| Compound | Symmetry | Functional | Calculated direct gap E_g,dir [eV] |
|---|---|---|---|
| CdPb4Te5 | #12 | PBEsol | 0.850 |